r2SCAN meta-GGA gives stenonite (Sr2Al(CO3)F5) a strongest infrared line of 1426 cm-1, a strongest infrared line's intensity of 1381 km/mol, a total infrared intensity of 5416 km/mol and a highest polar longitudinal frequency of 1543 cm-1.
r2SCAN meta-GGA gives orthorhombic Ag2AlF5 (Immm) a strongest infrared line of 590 cm-1, a strongest infrared line's intensity of 549 km/mol, a total infrared intensity of 2110 km/mol and a highest polar longitudinal frequency of 682 cm-1.
r2SCAN meta-GGA gives rhombohedral BaPt(BO3)2 (R-3) a strongest infrared line of 1193 cm-1, a strongest infrared line's intensity of 7801 km/mol, a total infrared intensity of 9634 km/mol and a highest polar longitudinal frequency of 1335 cm-1.
r2SCAN meta-GGA gives rhombohedral NaCd4P3 (R-3m) a strongest infrared line of 154 cm-1, a strongest infrared line's intensity of 1952 km/mol, a total infrared intensity of 4300 km/mol and a highest polar longitudinal frequency of 303 cm-1.
r2SCAN meta-GGA gives Li3AlMo2O6(AsO4)2 (P-1) a strongest infrared line of 693 cm-1, a strongest infrared line's intensity of 3156 km/mol, a total infrared intensity of 17783 km/mol and a highest polar longitudinal frequency of 1001 cm-1.
r2SCAN meta-GGA gives orthorhombic thallium pentaphosphide (Pmc2_1) a strongest infrared line of 80 cm-1, a strongest infrared line's intensity of 69.9 km/mol, a total infrared intensity of 437 km/mol and a highest polar longitudinal frequency of 488 cm-1.
r2SCAN meta-GGA predicts that monoclinic RbC2O2 (C2/m) has a strongest infrared line of 1516 cm-1, a strongest infrared line's intensity of 1427 km/mol, a total infrared intensity of 3123 km/mol and a highest polar longitudinal frequency of 1624 cm-1.
r2SCAN and HSE06 gives triclinic Li3Nb4O12 (P1) a strongest infrared line of 552 cm-1, a strongest infrared line's intensity of 4809 km/mol, a total infrared intensity of 31619 km/mol and a highest polar longitudinal frequency of 918 cm-1.
r2SCAN+U and HSE06 predicts that VMoF6 (R-3) has a strongest infrared line of 494 cm-1, a strongest infrared line's intensity of 1819 km/mol, a total infrared intensity of 3216 km/mol and a highest polar longitudinal frequency of 658 cm-1.
r2SCAN meta-GGA predicts that ScPO4·2H2O (P21/c) has a strongest infrared line of 3269 cm-1, a strongest infrared line's intensity of 1528 km/mol, a total infrared intensity of 13158 km/mol and a highest polar longitudinal frequency of 3568 cm-1.
r2SCAN+rVV10 and r2SCAN gives orthorhombic Ca3MgTe4 (Cmmm) a strongest infrared line of 139 cm-1, a strongest infrared line's intensity of 539 km/mol, a total infrared intensity of 2607 km/mol and a highest polar longitudinal frequency of 241 cm-1.
r2SCAN meta-GGA gives monoclinic AlSiO3(OH) (P2_1/c) a strongest infrared line of 2962 cm-1, a strongest infrared line's intensity of 1527 km/mol, a total infrared intensity of 7725 km/mol and a highest polar longitudinal frequency of 3045 cm-1.
r2SCAN meta-GGA gives orthorhombic praseodymium scandate a strongest infrared line of 330 cm-1, a strongest infrared line's intensity of 741 km/mol, a total infrared intensity of 5395 km/mol and a highest polar longitudinal frequency of 657 cm-1.
r2SCAN+rVV10 and r2SCAN gives paraelectric SbSI (Pnma) a strongest infrared line of 30 cm-1, a strongest infrared line's intensity of 522 km/mol, a total infrared intensity of 1284 km/mol and a highest polar longitudinal frequency of 330 cm-1.
r2SCAN+rVV10 and r2SCAN predicts that orthorhombic CsAgCl2 (Cmcm) has a strongest infrared line of 94 cm-1, a strongest infrared line's intensity of 120 km/mol, a total infrared intensity of 350 km/mol and a highest polar longitudinal frequency of 224 cm-1.
r2SCAN meta-GGA predicts that monoclinic lithium hexatitanate (C2/m) has a strongest infrared line of 429 cm-1, a strongest infrared line's intensity of 8628 km/mol, a total infrared intensity of 37375 km/mol and a highest polar longitudinal frequency of 970 cm-1.
r2SCAN and PBEsol+U gives stannite-type Cu2FeGeSe4 a strongest infrared line of 246 cm-1, a strongest infrared line's intensity of 288 km/mol and a total infrared intensity of 716 km/mol.
r2SCAN+U and HSE06 gives tetragonal Sr2AlWO6 (I4/mmm) a strongest infrared line of 284 cm-1, a strongest infrared line's intensity of 1780 km/mol, a total infrared intensity of 10515 km/mol and a highest polar longitudinal frequency of 831 cm-1.
r2SCAN+U and PBEsol+U gives cubic ErCu3Fe4O12 (Im-3) a strongest infrared line of 503 cm-1, a strongest infrared line's intensity of 11726 km/mol, a total infrared intensity of 19389 km/mol and a highest polar longitudinal frequency of 614 cm-1.
r2SCAN meta-GGA predicts that tetragonal barium titanium germanate (P4bm) has a strongest infrared line of 743 cm-1, a strongest infrared line's intensity of 1849 km/mol, a total infrared intensity of 8787 km/mol and a highest polar longitudinal frequency of 935 cm-1.
r2SCAN+U and HSE06 predicts that triclinic CaCrP2O7 (P-1) has a strongest infrared line of 1122 cm-1, a strongest infrared line's intensity of 1282 km/mol, a total infrared intensity of 7779 km/mol and a highest polar longitudinal frequency of 1244 cm-1.
r2SCAN+rVV10 and r2SCAN gives tetragonal Sr2Ca2Sb2S (I4/mmm) a strongest infrared line of 419 cm-1, a strongest infrared line's intensity of 738 km/mol, a total infrared intensity of 2496 km/mol and a highest polar longitudinal frequency of 432 cm-1.
r2SCAN meta-GGA gives B-type dysprosium oxide a strongest infrared line of 288 cm-1, a strongest infrared line's intensity of 867 km/mol, a total infrared intensity of 3999 km/mol and a highest polar longitudinal frequency of 632 cm-1.
r2SCAN+U and HSE06 predicts that tetragonal yttrium chromate(V) (I4_122) has a strongest infrared line of 763 cm-1, a strongest infrared line's intensity of 2187 km/mol, a total infrared intensity of 5989 km/mol and a highest polar longitudinal frequency of 946 cm-1.